We ran optB86b-vdW on La2TeI2 [R-3m, No. 166] and found that its density is 5.74 g/cm³, its energy above competing phases is 2 meV/atom and its states at Fermi level is 0.55 per eV per atom.

We ran a fit to the RPA's screening (on r2SCAN's bands) on NaSbAsF7 [P1, No. 1] and found that its inverse range of the screening is 1.30 Å⁻¹.